rhombohedral BiNbCu2O6 [#148]
functional: SevenNet-l3i5 (machine-learned potential)
energy of formation: -1.31 eV/atom

trigonal In2V4BO [#164]
functional: AM05
remark: doubtful: it includes the strain energy of another functional's geometry
energy of formation: -0.55 eV/atom

AgAlTe2 [P3m1]
functional: SevenNet-0 (machine-learned potential)
energy of formation: -0.29 eV/atom

trigonal Zn2SSe [#156]
functional: DFT-LDA
energy of formation: -0.80 eV/atom